First-principles data

| compound | symmetry | system | method | remark | result |
|---|---|---|---|---|---|
| wurtzite magnesium selenide | P63mc, no. 186 | uniaxial [1-100] strain of +2.25%, laterally clamped | r²SCAN | without LO-TO splitting | top zone-centre optical mode 291 cm^-1 |
| YLuGe2O7 | C2, no. 5 | - | LDA | - | long-wavelength index of refraction (isotropic average) 1.883 |